DFT results

crystal; symmetry; case; method; remark; Bader charge on Ba for defect charge state q = +4 [e]; Bader charge on Ba for defect charge state q = +1 [e]; Bader charge on Ba for defect charge state q = 0 [e]; Bader charge on Ba for defect charge state q = -2 [e]
HfZrO4; P21; Ba on Hf's site, an ordered alloy; DFT (r2SCAN); this charge state isn't settled; 1.58; 1.57; 1.56; 1.53